With HSE06, we obtain for ZrSiC2 (Cm) a calculated smallest direct gap of 1.013 eV.

Calculations on ScCu (Cmcm) with PBE (remark: doubtful) yield a mean magnitude of the group velocity on the Fermi surface of 2.595 10⁵ m/s.